Computed values

Ta (tantalum) (#225)
functional: PW91
remark: doubtful: it includes the strain energy of another functional's geometry
total-energy difference E − E_P42/mnm: 239.0 meV atom⁻¹

ZnO (zinc oxide) (#216)
functional: DFT-LDA
total-energy difference E − E_P42/mnm: -31.25 meV atom⁻¹